{"compound": "SiH2F2* → SiHF2* + H* on Rh(100)", "method": "rev-vdW-DF2", "remark": "this method missed its lab check; it probably has a faster way to split; no saddle was found on the path; a reactant or product has no intact minimum", "apparent barrier along the proposed path, referenced to the gas-phase reactant [eV]": -0.19}
{"compound": "m-HfO2", "system": "pair made of a Ti-on-Hf substitution and a Ba-on-Hf substitution, charge -2, atom: Ba with 8 O at 2.38 to 3.26 Å, part of the defect", "method": "HSE06 ΔSCF on r2SCAN geometries", "remark": "such values missed their lab check, which had only other elements", "Ba 3d core-level shift with respect to Ba_Hf in the -2 charge state [eV]": 0.40}
{"compound": "amorphous ZrF4", "system": "ligand transfer F* + SiHCl(CH3)2 → Cl* + SiHF(CH3)2, which hands Cl to a top Zr atom (originally bonded to 6 F), 1.39 nm² cell", "method": "ωB97M-V//r2SCAN+rVV10", "remark": "r2SCAN+rVV10 missed its lab check on barriers; one site of one small amorphous model", "Ea from the adsorbed state [eV]": 0.78, "transition state energy with respect to the separated reactants [eV]": 0.03, "reverse barrier from the adsorbed products [eV]": 0.90, "overall barrier including desorption (largest rise from any state to a later one) [eV]": 0.78}
{"compound": "non-crystalline In–Ga–Zn oxide with [In]:[Ga]:[Zn] = 1:4:1", "system": "Ga atom (bonded to 4 O; 3.83 Å from the defect) at an O vacancy holding two H (charge 0; as two H on metals; the missing O was bonded to 3 Ga and 1 Zn; nearest metals Ga at 1.7 Å, Ga at 2.0 Å, Ga at 2.4 Å, Zn at 2.7 Å and Ga at 3.5 Å)", "method": "DFT (r2SCAN)", "remark": "not checked against measurements; a learned potential made the glass; with the core hole its sign may differ", "initial-state Ga 1s core-level binding energy shift relative to the Ga average in the defect-free film [eV]": -0.40, "initial-state Ga 1s core-level binding energy shift relative to the same atom in the defect-free structure [eV]": 0.12}
{"compound": "amorphous Ga-Zn oxide (Ga:Zn = 1:2)", "system": "O atom (bonded to 1 Ga and 3 Zn; 3.54 Å from the defect) at interstitial H (charge +1; as a hydroxyl; nearest metals Zn at 2.3 Å, Zn at 2.4 Å, Ga at 2.5 Å, Zn at 2.8 Å and Zn at 3.0 Å)", "method": "DFT (r2SCAN)", "remark": "not checked against measurements; a learned potential made the glass; without the cell's charged background, about 0.2 eV higher per unit of positive charge; with the core hole its sign may differ", "initial-state O 1s core-level binding energy shift relative to the O average in the defect-free film [eV]": 0.36, "initial-state O 1s core-level binding energy shift relative to the same atom in the defect-free structure [eV]": 0.06}
{"compound": "cubic Y2O3", "system": "pair made of a N-on-O substitution and a N-on-O substitution, charge -1, spin 1/2, about C2 symmetry, nucleus: O with 4 Y at 2.28 to 2.32 Å, 4.59 Å from the atom with the most spin, mean of 2 alike", "method": "PBEsol on HSE06 geometries", "remark": "this charge is never the stable one", "isotropic hyperfine parameter a for ¹⁷O [MHz]": -4.31, "axial component of the ¹⁷O hyperfine tensor, (A∥ − A_iso)/2 [MHz]": -2.11, "e²qQ/h for ¹⁷O [MHz]": -0.70, "N↑ − N↓ in the atom's Voronoi cell [electrons]": 0.014}
{"compound": "non-crystalline In–Ga–Zn oxide with [In]:[Ga]:[Zn] = 3:2:1", "system": "O atom (bonded to 1 Ga and 2 Zn; 3.54 Å from the defect) at interstitial H (charge +1; as a hydroxyl; nearest metals Zn at 2.3 Å, In at 2.4 Å, In at 2.6 Å, In at 2.7 Å and In at 3.5 Å)", "method": "HSE06 on r2SCAN geometries", "remark": "such values missed their lab check; a learned potential made the glass", "C_Q (e²qQ/h) of ¹⁷O [MHz]": -4.75}
{"compound": "ordered Hf0.5Zr0.5O2", "space_group": "Pc, #7", "system": "pair made of a Sc-on-Hf substitution and a F-on-O substitution, polar orthorhombic phase, Hf and Zr in alternate (001) planes, charge +1, spin 1/2, on the O site with 2 Hf and 1 Zr at a mean 2.11 Å, about C1 symmetry, nucleus: O with 2 Zr at 2.06 to 2.15 Å and 1 Hf at 2.13 Å, 2.68 Å from the atom with the most spin", "method": "DD-PBE0 on HSE06 geometries", "remark": "a lower, rearranged state exists", "isotropic hyperfine parameter a for ¹⁷O [MHz]": -5.26, "axial component of the ¹⁷O hyperfine tensor, (A∥ − A_iso)/2 [MHz]": -7.26, "e²qQ/h for ¹⁷O [MHz]": 0.87, "N↑ − N↓ in the atom's Voronoi cell [electrons]": 0.041}
{"compound": "subsurface interstitial O under the Al/Rh-terminated RhAl(110) surface", "system": "1.3 O atoms/nm², most stable site 2.15 to 4.3 Å deep", "method": "RPBE on rescaled rev-vdW-DF2 geometries", "remark": "the same calculation in rev-vdW-DF2 missed its lab check on pure metals", "energy of absorption of oxygen with respect to gaseous H2O minus H2 (negative when exothermic) [eV]": 3.24, "E_rel with respect to O_ads [eV]": 3.52}
{"compound": "beta-Ga2O3", "system": "pair made of a missing O atom and a Ca-on-Ga substitution, CN(O site) = 3 Ga at 1.91 Å on average, CN(Ga site) = 6 O at 2.00 Å on average, total moment 1 μ_B in the +2 charge state and 0 μ_B in the +1 charge state, using the metastable structure of the +2 charge state", "method": "HISS", "remark": "such values missed their lab check", "vertical luminescence energy for conduction-band electron capture, initial defect charge +2 [eV]": 3.03}
{"compound": "•In≡P2O dangling bond with an added F, near the HfO2/InP(001) interface with In termination", "system": "1.0 Å from interface 2 on the InP side, bottom cation-terminated InP(001) surface in contact with HfO2", "method": "DFT (r2SCAN)", "remark": "one site in one model; one charge is only metastable; a lower structure may be missing; the passivant also bonds to other atoms; the passivant doesn't stay bonded at the defect; the defect moves or rebonds away from this site; its depth differs with its charge; the same calculation in HSE06 missed its lab check", "(+2/+1) charge transition level above the VBM of InP [eV]": 1.40}
{"compound": "reaction Ir(C2H4)2(Cp)* + H* → Ir(C2H4)2* + CpH* on Ir(211)", "method": "rev-vdW-DF2", "remark": "this method puts whole depositions too far uphill; an adsorbate's ring lies on the surface, and has nearly left its metal", "reaction energy relative to isolated adsorbed species, without coadsorbate interactions [eV]": -0.52}